{"formula": "MgIn2Ga", "sg": "I-4m2", "xc": "DFT (PBEsol)", "remark": "without LO-TO splitting", "highest Γ-point phonon frequency [cm⁻¹]": 181}
{"formula": "Y4Ni3PdSi2", "sg": "Cm", "xc": "DFT (PBEsol)", "density of electronic states g(E) within roughly 0.4 eV on either side of the Fermi level [states/eV per atom]": 0.688, "Y2Ni2Si–Y2Pd2Si mixing energy (Immm endmembers as reference) [meV/atom]": 3.547}